Simulation summary

amorphous InGaZnO4 of low density (5.24 g/cm³), Ga atom (bonded to 4 O; 3.17 Å from the defect) at an O vacancy holding two H (charge +2; as one H on metal and a hydroxyl; the missing O was bonded to 2 In and 1 Ga; nearest metals Ga at 1.8 Å, In at 2.3 Å, In at 2.4 Å, Ga at 3.2 Å and In at 3.4 Å) | r²SCAN (remark: such values missed their lab check; a learned potential made the glass; the sign means little, as η is near 1) | quadrupole coupling C_Q of ⁷¹Ga: 15.8 MHz | field-gradient asymmetry η: 0.95